First-principles data

GaP (space group F-43m), Sc on Ga's site at the coherent twin boundary on (111), a rotation twin, charge 0; r2SCAN (VASP); V_rel (far from the fault) 11.3 Å3
beta-Ga₂O₃, Cu interstitial, in the lowest form on its migration path; r²SCAN (remark: a rival form or path lies close; not checked against measurements); Ω_rel for q = +2 with EF at the valence-band maximum 12.8 Å3; relaxation volume for q = +2, EF at the CBM 27.2 Å3
NbSi₂ (space group P6₂22), Nb vacancy; r²SCAN; defect relaxation volume (243-site supercell) -4.7 Å3; vacancy-to-nearest-Si distance 2.48 angstrom
sapphire (Al₂O₃), Nb replacing Al, in its lowest form at each charge; r²SCAN (remark: not checked against measurements); Ω_rel for q = +2 with EF at the valence-band maximum 9.9 Å3; relaxation volume for q = +2, EF at the CBM 25.8 Å3; ∂E^f/∂ε_biax, (001) plane, tensile ε > 0, q = +2, EF = VBM -88 meV/%; dE_f/dε (uniaxial stress ∥ [100], tensile ε > 0, q = +2, EF = E_VBM) -31 meV/%
HfO₂ (space group Pca2₁), defect pair of N replacing O and Si replacing Hf, in its lowest form at each charge; r²SCAN (remark: not checked against measurements); Ω_rel for q = +1 with EF at the valence-band maximum 2.1 Å3; relaxation volume for q = +1, EF at the CBM 3.8 Å3; ∂E^f/∂ε_biax, (001) plane, tensile ε > 0, q = +1, EF = VBM 18 meV/%; dE_f/dε (uniaxial stress ∥ [100], tensile ε > 0, q = +1, EF = E_VBM) -17 meV/%
monoclinic O₂Zr (space group P2₁/c), defect pair of N replacing O and a H interstitial, in its lowest form at each charge; r²SCAN (remark: the pair may not be bound; not checked against measurements); Ω_rel for q = -2 with EF at the valence-band maximum 7.8 Å3; relaxation volume for q = -2, EF at the CBM 7.5 Å3; ∂E^f/∂ε_biax, (001) plane, tensile ε > 0, q = -2, EF = VBM -155 meV/%; dE_f/dε (uniaxial stress ∥ [100], tensile ε > 0, q = -2, EF = E_VBM) -140 meV/%
CsCl-type AlRu, W replacing Al; RPBE (remark: not checked against measurements); relaxation volume ΔV_rel 3.1 Å3; slope of the defect formation energy versus biaxial strain in the (001) plane (tensile positive) -39 meV/%; strain derivative of the defect formation energy under uniaxial tension along [100] -13 meV/%
Al₃Pd₂ (space group P-3m1), off-center N on Pd's site; r²SCAN; defect relaxation volume (180-site supercell) -3.2 Å3; shortest defect–Al distance 1.85 angstrom; off-center displacement of the N defect atom 1.30 angstrom; net atomic charge of the N defect atom from Bader analysis -2.51 e
alpha-quartz GeO₂, As interstitial, in the lowest form on its migration path; PBEsol (remark: a rival form or path lies close; not checked against measurements); Ω_rel for q = +3 with EF at the valence-band maximum 9.0 Å3; relaxation volume for q = +3, EF at the CBM 23.9 Å3
orthorhombic NiSi (space group Pnma), Mg replacing Ni; RPBE (remark: not checked against measurements); relaxation volume ΔV_rel 10.7 Å3; slope of the defect formation energy versus biaxial strain in the (001) plane (tensile positive) -123 meV/%; strain derivative of the defect formation energy under uniaxial tension along [100] -28 meV/%
rock salt MgO, Cl interstitial, in the lowest form on its migration path; r²SCAN (remark: not checked against measurements); Ω_rel for q = +1 with EF at the valence-band maximum 27.7 Å3; relaxation volume for q = +1, EF at the CBM 37.6 Å3
Ir (space group Fm-3m), substitutional Sb impurity; r²SCAN; defect relaxation volume (216-site supercell) 5.3 Å3; shortest defect–Ir distance 2.76 angstrom; net atomic charge of the Sb defect atom from Bader analysis 1.04 e